Formula	Symmetry	System	Method	Remark	Calculated smallest direct gap [eV]
Ge3Si2	R3m	+3% biaxial strain in the (100) plane, other dimensions held	hybrid DFT (HSE06)	doubtful: the step to a band edge, which was taken from another method's bands, may not hold here	0.934